Computed values

1. Ag2CuFeF7 in C2/c, (11-1) surface, ending in 2 F over Ag2Fe (out of Ag3Fe) and F and, on the other side, ending in Ag (out of Ag3Fe) over F and F: r2SCAN+U surface energy averaged over both terminations 0.56 J/m2, lowest empty surface level below the bottom of the conduction band 0.27 eV, mean surface stress (f_xx + f_yy)/2 (tension positive) 0.6 N/m
2. YOF in Pnma, (101) surface, ending in F (out of YF) over Y (out of YF) and O: r2SCAN meta-GGA lowest empty surface level below the bottom of the conduction band 0.63 eV, isotropic part of the surface stress tensor (positive for tension) 1.0 N/m